{"formula": "amorphous Ga2O3", "case": "reaction Ga-O + HF → Ga-F + H-O of one molecule with one Ga-O bond, at one 1.79 Å bond picked for a low transition state, with the attacked Ga bonded to 4 O, and the leaving O to 2 Ga at an angle of 103° to the bond", "xc": "PBE0-D3(BJ) on r²SCAN+rVV10 geometries", "remark": "not checked against measurements; a learned potential made the glass; the search is unsure in glasses with a metal", "E(pre-reaction complex) − E(empty glass) − E(free molecule) [eV]": -0.70}
{"formula": "borophosphosilicate glass with three B and two P to 14 Si (modelled as Si28B6P4O75)", "case": "reaction Si-O + H2S → Si-SH + H-O of one molecule with one Si-O bond, at one 1.6 Å bond picked for a low product, with the attacked Si bonded to 4 O, and the leaving O to 1 B and 1 Si at an angle of 140° to the bond", "xc": "r²SCAN+rVV10", "remark": "not checked against measurements; the glass is a bond-switching model", "E(pre-reaction complex) − E(empty glass) − E(free molecule) [eV]": -0.39}
{"formula": "amorphous SiOCN with 11% H (modelled as Si40O40N18C10H14)", "case": "reaction Si-C + HBr → Si-Br + H-C of one molecule with one Si-C bond, at one 1.98 Å bond picked for a low transition state and for a low product, with the attacked Si bonded to 2 O, 1 N and 1 C, and the leaving C to 2 H and 2 Si at angles of 97°, 109° and 140° to the bond", "xc": "PBE0-D3(BJ) on r²SCAN+rVV10 geometries", "remark": "not checked against measurements; the glass is a bond-switching model", "E(pre-reaction complex) − E(empty glass) − E(free molecule) [eV]": -0.64}
{"formula": "glassy Hf2Si2O5N2", "case": "reaction Si-O + HBr → Si-Br + H-O of one molecule with one Si-O bond, at one 1.61 Å bond picked for a low transition state, with the attacked Si bonded to 3 O and 1 N, and the leaving O to 2 Si at an angle of 176° to the bond", "xc": "r²SCAN on r²SCAN+rVV10 geometries", "remark": "not checked against measurements; a learned potential made the glass; other bonds change too; the search is unsure in glasses with a metal", "E(pre-reaction complex) − E(empty glass) − E(free molecule) [eV]": 0.95}
{"formula": "hydrogenated amorphous silicon carbide (SiC:H) with 42% H (modelled as Si40C44H60)", "case": "reaction Si-CH3 + CH3OH → Si-OCH3 + CH4 of one molecule with one Si-CH3 bond, at one 1.88 Å bond picked as typical, with the attacked Si bonded to 4 C, and the leaving C to 3 H and 1 Si at angles of 106°, 108° and 120° to the bond", "xc": "PBE0-D3(BJ) on r²SCAN+rVV10 geometries", "remark": "not checked against measurements; the glass is a bond-switching model", "E(pre-reaction complex) − E(empty glass) − E(free molecule) [eV]": 0.31}
{"formula": "glassy GeSe2", "case": "reaction Se-Se + HBr → Se-Br + H-Se of one molecule with one Se-Se bond, at one 2.34 Å bond picked for a low transition state and for a low product, with the attacked Se bonded to 1 Se and 1 Ge, and the leaving Se to 1 Se and 1 Ge at an angle of 101° to the bond", "xc": "r²SCAN+rVV10", "remark": "not checked against measurements; a learned potential made the glass; counted from a lower form of the glass", "E(pre-reaction complex) − E(empty glass) − E(free molecule) [eV]": -0.46}
{"formula": "amorphous Al3O3N", "case": "reaction Al-N + H2 → Al-H + H-N of one molecule with one Al-N bond, at one 1.97 Å bond picked as typical, with the attacked Al bonded to 3 O and 2 N, and the leaving N to 4 Al at angles of 88°, 98° and 124° to the bond", "xc": "PBE0-D3(BJ) on r²SCAN+rVV10 geometries", "remark": "not checked against measurements; a learned potential made the glass; other bonds change too; the search is unsure in glasses with a metal", "E(pre-reaction complex) − E(empty glass) − E(free molecule) [eV]": 0.84}
{"formula": "amorphous ZnSnO3", "case": "reaction Sn-O + H2 → Sn-H + H-O of one molecule with one Sn-O bond, at one 2.09 Å bond picked as typical, with the attacked Sn bonded to 6 O, and the leaving O to 2 Sn and 1 Zn at angles of 98° and 108° to the bond", "xc": "rev-vdW-DF2 on r²SCAN+rVV10 geometries", "remark": "not checked against measurements; a learned potential made the glass; the search is unsure in glasses with a metal", "E(pre-reaction complex) − E(empty glass) − E(free molecule) [eV]": 0.85}